Computed values

| Crystal | System | Method | Remark | ¹⁷O quadrupole coupling constant (C_Q) [MHz] |
|---|---|---|---|---|
| a-InZnO (In:Zn = 1:2) | O atom (bonded to 2 In and 2 Zn; 2.53 Å from the defect) at an O vacancy with one H 2.4 Å away (charge -1; as H on metal; the missing O was bonded to 2 In and 2 Zn; the metals nearest to the vacant site are In at 1.8 Å, Zn at 2.2 Å, In at 2.4 Å, Zn at 2.4 Å and Zn at 3.5 Å) | HSE06 on r²SCAN geometries | such values missed their lab check; a learned potential made the glass; it may ionize in a larger cell; metals trap two of the electrons, and in HSE06 such forms are almost never as stable as charge +1 | 2.71 |